DFT results

Formula & Space group & System & Method & Remark & Formation energy from the elements [eV per atom] \\
\hline
ordered Hf$_{0.25}$Zr$_{0.25}$Ti$_{0.5}$O$_{2}$ & Pm, #6 & - & DFT-PBE & - & -3.17 \\
Zr2V3Fe9P7 & P-6 & - & DFT-PBE & - & -0.71 \\
Ca$_{2}$O$_{6}$SbTa & I4/m, #87 & - & DFT (LDA) & doubtful: it includes the strain energy of another functional's geometry & -2.80 \\
GaSeTeTl & R3m, #160 & - & r2SCAN+D3(BJ) & - & -0.33 \\
BiSbSe$_{3}$ & - & nanosheet & DFT (LDA) & - & -0.26 \\
CdGe$_{4}$Ni$_{3}$O$_{8}$ & Pm, #6 & - & DFT (r2SCAN) & not the ground state; doubtful: it includes the strain energy of another functional's geometry & -0.95 \\
SnC6 & P6/mmm & - & optB88-vdW & doubtful: it includes the strain energy of another functional's geometry & 0.32 \\
S$_{3}$SiZn & - & nanosheet & SevenNet-0 (machine-learned potential) & doubtful: it includes the strain energy of another functional's geometry & -0.44 \\
ordered TiSe$_{0.25}$Te$_{1.75}$ & P3m1, #156 & - & rev-vdW-DF2 & - & -0.66 \\
ordered AlP$_{0.5}$Sb$_{0.5}$ & F-43m, #216 & - & DFT-PBE & - & -0.31 \\
Ge1 Pt2 Ru2 Si3 & Pm & - & MACE-MPA-0 (machine-learned potential) & - & -0.59 \\
ordered In$_{0.125}$Ga$_{0.375}$Al$_{0.5}$N & Cm, #8 & - & DFT (LDA) & doubtful: it includes the strain energy of another functional's geometry & -1.17 \\
HfTaTi2O8 & Cmmm & - & DFT-PBEsol & - & -3.09 \\
ordered SrZr$_{0.5}$Hf$_{0.5}$O$_{3}$ & P4mm, #99 & - & DFT-PBEsol & - & -3.59 \\
F$_{6}$Na$_{2}$V & P-31m, #162 & - & DFT (r2SCAN) & doubtful: it includes the strain energy of another functional's geometry & -3.13 \\
BiHf$_{2}$KO$_{6}$ & Pmm2, #25 & - & DFT (r2SCAN) & doubtful: it includes the strain energy of another functional's geometry & -2.97 \\
Al$_{8}$Cu$_{2}$IrPt & C222, #21 & - & MACE-MPA-0 (machine-learned potential) & - & -0.47 \\
ordered In$_{0.5}$Al$_{0.5}$N & I-42d, #122 & - & PET-MAD-S 1.6 (machine-learned potential) & - & -0.85 \\
Hf$_{2}$S$_{8}$SiZr & Cm, #8 & - & DFT-PBE & - & -1.14 \\
ordered Ge$_{0.5}$Sn$_{0.5}$O$_{2}$ & C2, #5 & - & DFT-PBEsol & - & -1.47 \\
AgAlC$_{2}$Mn$_{6}$ & P4/mmm, #123 & - & DFT (r2SCAN) & doubtful & -0.15 \\
CaNi$_{4}$S$_{8}$ & R-3m, #166 & - & DFT (r2SCAN) & not the ground state; doubtful: it includes the strain energy of another functional's geometry & -0.64 \\
HfO$_{6}$Zr$_{2}$ & Immm, #71 & - & DFT-PBEsol & - & -3.55 \\
Ca$_{2}$In$_{2}$O$_{5}$ & Ima2, #46 & - & DFT (r2SCAN) & doubtful: it includes the strain energy of another functional's geometry & -2.37 \\